DFT results

## tetragonal Sc₃NbPt₁₂ (space group P4/mmm, no. 123)
r²SCAN results
Fermi-level DOS including spin-orbit effects: 0.48 per eV per atom
cohesive energy per atom with spin-orbit coupling (SOC): 6.01 eV atom⁻¹

## orthorhombic MgIrSb (space group Pnma, no. 62)
r²SCAN results
Fermi-level DOS including spin-orbit effects: 0.39 per eV per atom

## rhombohedral InHfS₂ (space group R3m, no. 160)
r²SCAN results
Fermi-level DOS including spin-orbit effects: 0.42 per eV per atom

## orthorhombic Cs₂Au₂VTe₄ (space group C222, no. 21)
r²SCAN+rVV10 results
Fermi-level DOS including spin-orbit effects: 0.31 per eV per atom